DFT results

DFT (r2SCAN) gives the Au$_{Y}$ defect in yttrium aluminum garnet (Y$_3$Al$_5$O$_{12}$) a Bader charge of the Au atom (defect charge +2) of 1.37 e, a Bader charge of the Au atom (defect charge 0) of 1.18 e, a Bader charge of the Au atom (defect charge -1) of 0.89 e and a Bader charge of the Au atom (defect charge -2) of 0.47 e.

DFT (r2SCAN) predicts that interstitial Au in Pb2ZrTiO6 in R3m has a Bader charge of the Au atom (defect charge +5) of 1.03 e, a Bader charge of the Au atom (defect charge +3) of 0.99 e, a Bader charge of the Au atom (defect charge +1) of 0.27 e and a Bader charge of the Au atom (defect charge -1) of -0.44 e.